Calculated properties

When orthorhombic SnYSbO₆ (Pna2₁) is calculated with a calculation of effective masses (r²SCAN on HSE06's structure, without spin-orbit coupling), the abs(E_v↑ − E_v↓) is 0.00 eV.
When monoclinic KBiC₂O₆ (C2/c) is calculated with an optimally tuned hybrid (PBE-based, with a spin-orbit correction), the calculated difference between the minimum direct gap and the fundamental gap with the optimally tuned hybrid functional is 0.02 eV.
We ran r²SCAN+rVV10 on monoclinic TaOCl₂ (C2/m) and found that its formation energy from the elements is -2.2 eV/atom. Experimentally, TaOCl2 (phase not stated) has a formation enthalpy of -188 kcal/mol.
We ran r2SCAN on KScH2O (P4/mmm) and found that its formation energy from the elements is -1.4 eV/atom.
We ran HSE06 on RbAlMo2O8 (P-3m1) (remark: without LO-TO splitting) and found that its top zone-centre optical mode is 1040 cm-1.
When BaCuP (P63/mmc) is calculated with r²SCAN+rVV10, the total magnetic moment per atom is 0.0 μB per atom.
When half-Heusler RhTiSb is calculated with r²SCAN, of the electrons alone, at long wavelengths, the optical index n is 4.160 and the double refraction is 0.000.
We ran HSE06 on trigonal ZrH₂P₂O₆ (P-3m1) and found that its calculated direct band gap is 6.02 eV.
We ran a learned potential, harmonic, on a structure that the potential relaxed and DFT didn't on tetragonal tantalum chromium hydride TaCrH₃ (P4/nmm) (element: H) and found that its MLIP-predicted lowest ω_opt(Γ) (< 0 if imaginary) is 91 cm-1, its highest Γ-point phonon frequency without LO-TO splitting (machine-learning potential) is 1428 cm-1, its minimum phonon frequency over cell-doubling q-points with a machine-learned interatomic potential (negative values denote imaginary frequencies) is 51 cm-1, its most negative phonon frequency (MLIP, 0 if no imaginary modes) is 0 cm-1, its maximum phonon frequency (machine-learning potential) is 1492 cm-1 and its MLIP-predicted mean phonon wavenumber is 842 cm-1.
We ran r²SCAN+rVV10 on trigonal lithium radium lanthanum chloride LiRaLaCl₆ (P3) and found that its total magnetic moment per atom is 0.0 μB per atom.
We ran HSE06 on tetragonal barium lead selenide BaPb₄Se₅ (I4/mmm) and found that its calculated direct band gap is 1.30 eV.
When NaMg2TcN4 (Pmn21) is calculated with r²SCAN with independent particles and HSE06's gap, at long wavelengths, the Δn(ω→0) in the IPA is 0.033 and the long-wavelength refractive index (IPA) is 2.36.
When Y2PaNH4 (R3m) is calculated with r2SCAN, the V/N is 12 Å³ per atom.
When tetragonal PbTeO₃ is calculated with r²SCAN+rVV10, the total magnetic moment per atom is 0.0 μB per atom.
We ran r2SCAN on Tl2WO3(TeO3) (R3m) and found that its formation energy from the elements is -1.5 eV/atom.
When FeHfTe (F-43m) is calculated with r²SCAN+rVV10, the V/N is 18 Å³ per atom.